Simulation summary

With DFT-PBEsol, we obtain for ZnAl2Te4 (Fd-3m) an energy relative to the P-42m structure of 23.45 meV/atom.
Calculations on ZnAl2Se4 (I-4) with MS1 yield an energy relative to the P-42m structure of -11.33 meV/atom.